Calculated properties

1L HfS$_{2}$ supported on Ag(110) | r²SCAN+rVV10 | W$_{ad}$ (unrelaxed): 0.826 J/m² | vertical distance between the monolayer and the surface: 2.34 Å | work function Φ of the contact: 4.12 eV | vacuum level (VL) shift due to the added sheet: 0.919 eV